r2SCAN run on near-interfacial oxygen vacancy in the Al2O3/Al0.25Ga0.75N(0001) system, 2.9 Å from the N-face Al0.25Ga0.75N (000-1) interface (interface 2) into the amorphous Al2O3, bonded to 3 Al (remark: one site in one model; shallow levels aren't counted; includes a wider rearrangement of the stack; a lower structure may be missing) finished: q(EF = E_VBM), Al0.25Ga0.75N = 2 e, stable defect charge state at EF = EC of Al0.25Ga0.75N = 0.00 e
HISS run on near-interface V_N, Si3N4 on the polar faces of Al0.25Ga0.75N, 1.8 Å from the N-face Al0.25Ga0.75N (000-1) interface (interface 2) into the amorphous Si3N4, bonded to 3 Si (remark: one site in one model; shallow levels aren't counted) finished: q(EF = E_VBM), Al0.25Ga0.75N = 3 e, stable defect charge state at EF = EC of Al0.25Ga0.75N = -1 e